DFT results

Rb2Zn3F8 (C2/m); r²SCAN+rVV10; formation energy per atom: -2.74 eV/atom
Y2Pd5Ga5 (Pmmm); DFT (r2SCAN); formation energy per atom: -0.80 eV/atom